tetragonal TaW₄Ir₅ (P4/mmm) by r2SCAN-L -> electronic density of states near the Fermi level (within about 0.2 eV) 0.523 states/eV per atom
hexagonal LaNi₂Ga (P6₃/mmc) by r2SCAN -> electronic density of states near the Fermi level (within about 0.2 eV) 0.692 states/eV per atom
orthorhombic Pd₃S (Cmcm), (100) surface, 14.6 Å film by r2SCAN+SOC -> electronic density of states near the Fermi level (within about 0.2 eV) 0.432 states/eV per atom
rock-salt chromium mononitride, (001) surface, 4.1 Å film by r2SCAN (remark: not the ground state; doubtful) -> electronic density of states near the Fermi level (within about 0.2 eV) 0.553 states/eV per atom, largest on-site spin moment 3.045 μB
tetragonal WRu₃ (I4/mmm) by HSE06 -> electronic density of states near the Fermi level (within about 0.2 eV) 0.640 states/eV per atom, average band velocity magnitude at EF 6.242 10⁵ m/s
Ba2IrPdIn4 (Amm2), (010) surface, 9.0 Å film by r2SCAN -> electronic density of states near the Fermi level (within about 0.2 eV) 0.493 states/eV per atom
Pt4Cu3Al3 (P3m1), (11-20) surface, 8.3 Å film by r2SCAN -> electronic density of states near the Fermi level (within about 0.2 eV) 0.350 states/eV per atom
tetragonal YNiSiN (P4/nmm), (100) surface, 5.4 Å film by PBEsol (remark: doubtful) -> electronic density of states near the Fermi level (within about 0.2 eV) 0.471 states/eV per atom
orthorhombic ZrTa₃Ga₂ (Fmm2) by r2SCAN -> electronic density of states near the Fermi level (within about 0.2 eV) 0.482 states/eV per atom
FeCo5 (P-3m1), (10-10) surface, 13.6 Å film by HSE06 (remark: doubtful: the cells may differ in a second way, such as a distortion that only some of them made, so their differences needn't come from the stated change) -> electronic density of states near the Fermi level (within about 0.2 eV) 0.226 states/eV per atom, spin polarisation of the electronic states near the Fermi level -19.07 %, largest on-site spin moment 3.129 μB
cubic MnGa₁₂ (Im-3), (001) surface, 7.5 Å film by PBEsol (remark: doubtful) -> electronic density of states near the Fermi level (within about 0.2 eV) 0.469 states/eV per atom
tetragonal Mg₅Zn (P4/mmm), (110) surface, 6.7 Å film by rev-vdW-DF2 -> electronic density of states near the Fermi level (within about 0.2 eV) 0.441 states/eV per atom